{"compound": "Mo4 S1 Se7", "space_group": "R3m", "system": "two-dimensional crystal, 1 ML", "method": "HSE06+D3", "calculated energy gap [eV]": 2.07}
{"compound": "Cd2 Hg3 S3 Se2 (0 1 0) surface", "space_group": "Imm2", "system": "thickness t = 4.2 Å", "method": "DFT-r2SCAN", "calculated energy gap [eV]": 1.63}
{"compound": "Sn2PtS2Se4", "space_group": "Cm", "method": "rev-vdW-DF2", "calculated energy gap [eV]": 0.33}
{"compound": "Nb1 P2", "space_group": "C2/m", "method": "DFT-HSE06", "calculated energy gap [eV]": 0.00}
{"compound": "Sn5HgSe6", "space_group": "C2/m", "system": "(010) surface, 18.8 Å film", "method": "HSEsol", "calculated energy gap [eV]": 0.00}
{"compound": "Hf2VPtSe6Te2", "space_group": "Pm", "method": "PBEsol+DMFT", "calculated energy gap [eV]": 0.00}
{"compound": "NiC4N2H8O4", "space_group": "C2/m", "system": "two-dimensional crystal, thickness of 2 layers", "method": "PBEsol+DMFT", "calculated energy gap [eV]": 2.25}
{"compound": "Ge1 Si5 (0 1 0) surface", "space_group": "P21/m", "system": "film thickness: 7.7 Å, termination: H", "method": "r²SCAN+rVV10", "calculated energy gap [eV]": 1.41}
{"compound": "Ag8 Sb1 (1 0 0) surface", "space_group": "I4/mmm", "system": "thickness t = 13.0 Å", "method": "DFT-r2SCAN", "calculated energy gap [eV]": 0.00}
{"compound": "Ba1 Bi2 O4", "space_group": "R-3m", "system": "two-dimensional crystal, thickness of 3 layers", "method": "HISS", "calculated energy gap [eV]": 3.56}
{"compound": "Ga5AlN3As3", "space_group": "P31m", "method": "DFT-HSE06", "calculated energy gap [eV]": 0.00}
{"compound": "B1 In3 P4", "space_group": "Pmm2", "method": "DFT-PBEsol", "calculated energy gap [eV]": 0.31}
{"compound": "Ni4 Pd3 Pt1", "space_group": "I4/mmm", "method": "DFT-HSE06", "calculated energy gap [eV]": 0.00}
{"compound": "Co3Ga2", "space_group": "P4/mmm", "system": "(110) surface, 5.9 Å film", "method": "DFT-PBEsol", "calculated energy gap [eV]": 0.00}
{"compound": "Mo1 Ni2 Zn1", "system": "slab model of the (110) surface, approx. thickness 7 Å, Ti instead of the outermost Mo", "method": "DFT-HSE06", "calculated energy gap [eV]": 0.00}
{"compound": "Ga2 Mg5 Rh4 (0 0 1) surface", "space_group": "P-1", "system": "thickness t = 7.5 Å", "method": "HISS", "calculated energy gap [eV]": 0.00}
{"compound": "BaIrO3", "space_group": "P63mc", "lab value": "BaIrO3 (9R, C2/m): optical gap 0.15 eV (single crystal, approximate, gap opening below the 180 K magnetic transition)", "method": "DFT-HSE06", "calculated energy gap [eV]": 0.00}
{"compound": "Ni8CuAu", "space_group": "C2/m", "method": "PBEsol+DMFT", "calculated energy gap [eV]": 0.00}
{"compound": "Ag3 Au2 Zn6", "system": "slab model of the (001) surface, slab thickness of about 10 Å, indexed in the ordered cell, Au atoms nearest the surface replaced with Cu", "method": "HISS", "calculated energy gap [eV]": 0.00}
{"compound": "As1 In2 P1 (0 1 0) surface", "space_group": "Pmc21", "system": "thickness t = 21.9 Å", "method": "DFT-HSE06", "calculated energy gap [eV]": 1.18}
{"compound": "Cr5Mn", "space_group": "C2/m", "system": "(110) surface, 10.6 Å film", "method": "DFT-HSE06", "calculated energy gap [eV]": 0.00}
{"compound": "Ni1 Pd3 Se8 Sr4", "space_group": "C2/m", "method": "evGW0@r²SCAN", "calculated energy gap [eV]": 0.72}
{"compound": "C2 O1 Ti3", "space_group": "C2/m", "method": "HISS", "calculated energy gap [eV]": 0.00}
{"compound": "Cu1 Hf1 Sc1 (1 0 0) surface", "space_group": "P4/nmm", "system": "thickness t = 7.8 Å", "method": "DFT-r2SCAN", "calculated energy gap [eV]": 0.00}
{"compound": "ZrMoGe", "space_group": "Pnma", "method": "r²SCAN+rVV10", "calculated energy gap [eV]": 0.00}
{"compound": "Y5IrRhO12", "space_group": "C2", "method": "optPBE-vdW", "calculated energy gap [eV]": 0.00}
{"compound": "Cd1 Ge2 Re3", "space_group": "P6/mmm", "method": "DFT-HSE06", "calculated energy gap [eV]": 0.00}
{"compound": "In3Ga2P3Sb2", "space_group": "Cm", "system": "(010) surface, 6.3 Å film", "method": "DFT-PBEsol", "calculated energy gap [eV]": 0.29}
{"compound": "Cr1 Mo4 W4 (0 1 0) surface", "space_group": "Fmmm", "system": "thickness t = 18.7 Å", "method": "SG4", "calculated energy gap [eV]": 0.00}
{"compound": "Al1 Ni5 Se2", "space_group": "I4/mmm", "method": "rev-vdW-DF2", "calculated energy gap [eV]": 0.00}
{"compound": "Hf1 Pd2 Sn1", "system": "slab model of the (110) surface, approx. thickness 9 Å, Ti instead of the outermost Hf", "method": "HSEsol", "calculated energy gap [eV]": 0.00}
{"compound": "Al2 Ba1 In2 Ir1", "space_group": "Pmc21", "method": "HISS", "calculated energy gap [eV]": 0.00}